{"compound": "Mo-Cr compound MoCr₄", "space_group": "I4/m", "system": "(100)-oriented surface, 6.5 Å film", "method": "DFT-LDA", "density of states within about 0.2 eV of the Fermi level [states/eV per atom]": 1.305}
{"compound": "Ru-Co-Ni compound RuCoNi₂", "space_group": "R-3m", "system": "(10-10)-oriented surface, 5.9 Å film", "method": "DFT (PBEsol)", "density of states within about 0.2 eV of the Fermi level [states/eV per atom]": 1.627, "spin polarisation near the Fermi level [%]": -40.47, "largest spin moment on one atom [μB]": 1.886}
{"compound": "Ni-Ag-Zn compound NiAg₂Zn₅", "space_group": "I4/mmm", "system": "(100)-oriented surface, 8.0 Å film", "method": "DFT (PBEsol)", "remark": "doubtful", "density of states within about 0.2 eV of the Fermi level [states/eV per atom]": 0.294}
{"compound": "hcp Sn", "space_group": "P63/mmc", "system": "(0001) surface, 21.3 Å film", "method": "HSE06 hybrid DFT", "density of states within about 0.2 eV of the Fermi level [states/eV per atom]": 0.513}
{"compound": "V-Mo compound VMo₂", "space_group": "I4/mmm", "system": "(001)-oriented surface, 13.8 Å film", "method": "DFT-LDA", "density of states within about 0.2 eV of the Fermi level [states/eV per atom]": 1.121}
{"compound": "Au-In compound Au₂In", "space_group": "I4/mcm", "system": "(101)-oriented surface, 9.1 Å film", "method": "DFT-LDA", "density of states within about 0.2 eV of the Fermi level [states/eV per atom]": 0.341}
{"compound": "Hf6AlAs2", "space_group": "P-62m", "method": "TM", "density of states within about 0.2 eV of the Fermi level [states/eV per atom]": 0.288}
{"compound": "Ti5Zn4Al", "space_group": "P4/mmm", "system": "(110) surface, 4.0 Å film", "method": "DFT (PBEsol)", "density of states within about 0.2 eV of the Fermi level [states/eV per atom]": 0.843, "spin polarisation near the Fermi level [%]": 15.18, "largest spin moment on one atom [μB]": 0.847}
{"compound": "Mo-Cr-Rh compound MoCr₃Rh₄", "space_group": "I4/mmm", "system": "(100)-oriented surface, 5.6 Å film", "method": "r2SCAN meta-GGA", "remark": "not the ground state; doubtful", "density of states within about 0.2 eV of the Fermi level [states/eV per atom]": 1.202, "spin polarisation near the Fermi level [%]": 27.54, "largest spin moment on one atom [μB]": 3.482}
{"compound": "Ti-Pt-Zn compound Ti₄PtZn", "space_group": "P4/mmm", "method": "r2SCAN meta-GGA", "density of states within about 0.2 eV of the Fermi level [states/eV per atom]": 0.651}
{"compound": "Sr-Zn-In compound Sr₄ZnIn", "space_group": "P4/mmm", "system": "(110)-oriented surface, 8.4 Å film", "method": "r2SCAN meta-GGA", "density of states within about 0.2 eV of the Fermi level [states/eV per atom]": 0.869}
{"compound": "nickel tin antimonide NiSnSb₂", "space_group": "P3m1", "method": "mBEEF", "density of states within about 0.2 eV of the Fermi level [states/eV per atom]": 0.497, "mean Fermi velocity [10⁵ m/s]": 6.139}